Sr2PdO3 (space group Immm), electrons; r2SCAN + SOC (remark: The undoped crystal's own electrons and holes change the coefficient by 10 μV/K or more up to 10¹⁹ per cm³ at 600 K and up to 10²⁰ at 900 K, and the second set's often at heavier doping and lower temperature too. Those values hang on the gap, and on giving electrons and holes the same relaxation time. r2SCAN usually makes a gap too narrow. HSE06 gives these bands a gap of 2.03 eV); thermopower at 300 K for a doping level of 1e+18 cm⁻³ -602 uV/K; thermopower at 300 K for a doping level of 1e+19 cm⁻³ -404 uV/K; thermopower at 300 K for a doping level of 1e+20 cm⁻³ -212 uV/K; thermopower at 300 K for a doping level of 1e+21 cm⁻³ -47 uV/K
AlRu<sub>2</sub>Y<sub>2</sub> (space group No. 71); r²SCAN; rms atomic displacement of yttrium per Cartesian direction at 0 K 0.041 Å; rms atomic displacement of ruthenium per Cartesian direction at 0 K 0.041 Å; rms atomic displacement of aluminum per Cartesian direction at 0 K 0.053 Å
Er6CoBr10 (space group P-1), at 600 kelvin; r2SCAN+rVV10; lattice thermal conductivity κ<sub>L</sub> of an individual 100 nm crystallite along the a axis 0.52 W m⁻¹ K⁻¹; lattice contribution to the thermal conductivity along b within one grain of size 100 nm 0.42 W m⁻¹ K⁻¹; phonon thermal conductivity in the c direction inside one 100 nm grain 0.40 W m⁻¹ K⁻¹
Ba<sub>3</sub>N<sub>8</sub>O<sub>6</sub>P<sub>6</sub> (space group No. 147), at T = 300 K; r²SCAN; phonon frequency below which 50% of the heat is carried for a grain size of 100 nm 91 cm^-1; phonon frequency below which 90% of the heat is carried for a grain size of 100 nm 519 cm^-1